Simulation summary

triclinic Bi$_{3}$SbAsSe$_{2}$ (space group P-1) was studied in PET-MAD-S 1.6 (machine-learned potential), where its shear modulus (Hill average) equals 15.42 GPa, its Young's modulus (Hill average) equals 39.90 GPa, its highest zone-centre vibration of the computed cell equals 180.3 cm⁻¹, its energy of mixing from Bi3Sb2Se2 and Bi3As2Se2 in the C2/m structure equals 8.724 meV/atom, its Poisson's ratio (Hill average) equals 0.294 and its longitudinal speed of sound in a polycrystal equals 2.653 km/s.
Within SevenNet-0+D3(BJ) (machine-learned potential), monoclinic InAl$_{2}$B$_{2}$As$_{5}$ (space group Cm) is found to have a shear modulus (Hill average) of 28.13 GPa, a Young's modulus (Hill average) of 75.38 GPa, a Poisson's ratio (Hill average) of 0.340, a Vickers hardness (empirical estimate) of 4.248 GPa, a longitudinal speed of sound in a polycrystal of 4.882 km/s and a transverse speed of sound in a polycrystal of 2.405 km/s.
tetragonal Sr$_{2}$Pd (space group I4/mcm) was studied in PET-MAD-S 1.6 (machine-learned potential), where its shear modulus (Hill average) equals 12.26 GPa, its Young's modulus (Hill average) equals 32.27 GPa, its elastic constant C11 equals 61.58 GPa, its elastic constant C12 equals 18.60 GPa, its elastic constant C13 equals 13.51 GPa and its elastic constant C33 equals 50.27 GPa.
In4GaP4As (space group I-4m2) was studied in PET-MAD-S 1.6 (machine-learned potential), where its shear modulus (Hill average) equals 32.83 GPa, its Young's modulus (Hill average) equals 84.30 GPa, its elastic constant C11 equals 114.3 GPa, its elastic constant C12 equals 28.23 GPa, its elastic constant C13 equals 51.06 GPa and its elastic constant C33 equals 96.55 GPa.
trigonal In$_{2}$Ga$_{4}$P$_{3}$Sb$_{3}$ (space group P3m1) was studied in MACE-MPA-0+D3(BJ) (machine-learned potential), where its shear modulus (Hill average) equals 23.77 GPa, its Young's modulus (Hill average) equals 62.76 GPa, its elastic constant C11 equals 91.55 GPa, its elastic constant C12 equals 40.40 GPa, its elastic constant C13 equals 37.06 GPa and its elastic constant C33 equals 112.3 GPa.
tetragonal YbPd$_{2}$Pt (space group P4/mmm) was studied in PET-OMat-S (machine-learned potential), where its shear modulus (Hill average) equals 61.81 GPa, its Young's modulus (Hill average) equals 162.5 GPa, its energy of mixing from YbPt3 and YbPd3 in the Pm-3m structure equals -8.644 meV/atom, its Poisson's ratio (Hill average) equals 0.314, its longitudinal speed of sound in a polycrystal equals 4.016 km/s and its transverse speed of sound in a polycrystal equals 2.090 km/s.
Within PET-MAD-S 1.6 (machine-learned potential), monoclinic Pb$_{4}$Cd$_{3}$S$_{5}$Te$_{2}$ (space group Cm) is found to have a shear modulus (Hill average) of 20.78 GPa, a Young's modulus (Hill average) of 53.53 GPa and a Poisson's ratio (Hill average) of 0.288.
Within SevenNet-l3i5 (machine-learned potential), orthorhombic MnCu$_{3}$O$_{4}$ (space group Fmmm) is found to have a shear modulus (Hill average) of 21.78 GPa, a Young's modulus (Hill average) of 61.85 GPa, a highest zone-centre vibration of the computed cell of 469.0 cm⁻¹, an energy of mixing from CuO and MnO in the P42/mmc structure of -33.17 meV/atom, a Poisson's ratio (Hill average) of 0.420 and a longitudinal speed of sound in a polycrystal of 5.339 km/s.
Within PET-MAD-S 1.6 (machine-learned potential), AgGa3Al (space group P63mc) is found to have a shear modulus (Hill average) of 11.05 GPa, a Young's modulus (Hill average) of 31.50 GPa, an elastic constant C11 of 84.68 GPa, an elastic constant C12 of 60.79 GPa, an elastic constant C13 of 62.41 GPa and an elastic constant C33 of 93.99 GPa.
monoclinic Co$_{4}$Ni$_{2}$Pt$_{3}$Cu (space group Cm) was studied in EAM (force field), where its shear modulus (Hill average) equals 54.34 GPa, its Young's modulus (Hill average) equals 149.2 GPa, its highest zone-centre vibration of the computed cell equals 296.1 cm⁻¹, its energy of mixing from Co4Ni5Cu and Co4Pt5Cu in the Cm structure equals -64.11 meV/atom, its Poisson's ratio (Hill average) equals 0.373 and its longitudinal speed of sound in a polycrystal equals 4.377 km/s.
CsNaPbF6 (space group P312) was studied in SevenNet-0 (machine-learned potential), where its shear modulus (Hill average) equals 8.15 GPa, its Young's modulus (Hill average) equals 20.94 GPa, its elastic constant C11 equals 33.53 GPa, its elastic constant C12 equals 15.19 GPa, its elastic constant C13 equals 9.00 GPa and its elastic constant C33 equals 19.71 GPa.
Within PET-OMat-S (machine-learned potential), orthorhombic Ti$_{3}$MoCo$_{2}$ (space group Cmmm) is found to have a shear modulus (Hill average) of 57.58 GPa, a Young's modulus (Hill average) of 154.9 GPa, a highest zone-centre vibration of the computed cell of 311.0 cm⁻¹, a Poisson's ratio (Hill average) of 0.345, a longitudinal speed of sound in a polycrystal of 5.876 km/s and a transverse speed of sound in a polycrystal of 2.859 km/s.